DFT results

The etch step (*Si)2(*SiCl)SiCl + HCl(g) → (*Si)(*SiCl)SiCl2 + *SiH (HCl breaking the Si-Si back bond; biaxially strained by +2%) on (2×1) Si(100) with one chlorine atom chemisorbed on each atom of the surface dimers (lateral cell size: 1.23 nm²) was studied in r²SCAN+rVV10, where its Si-Cl distance at the transition state (a bond that the reaction forms) equals 2.95 Å, its Si-H distance at the transition state (a bond that the reaction forms) equals 1.71 Å, its Cl-H distance at the transition state (a bond that the reaction breaks) equals 1.82 Å, its Si-Si distance at the transition state (a bond that the reaction breaks) equals 2.75 Å and its lower bound on the transition state's imaginary frequency equals 548 cm-1. Within r²SCAN+rVV10, the etch step (*O)Si(CH3)3 + HCl(g) → (*O)SiCl(CH3)2 + CH4(g) (HCl replacing CH3) on α-cristobalite SiO2(101) with 2.4 OSiMe3 and 2.4 OH per nm² (1.63 nm² cell) is found to have a Si-Cl distance at the transition state (a bond that the reaction forms) of 2.73 Å, a C-H distance at the transition state (a bond that the reaction forms) of 1.21 Å, a Cl-H distance at the transition state (a bond that the reaction breaks) of 1.84 Å, a Si-C distance at the transition state (a bond that the reaction breaks) of 2.21 Å and a lower bound on the transition state's imaginary frequency of 281 cm-1.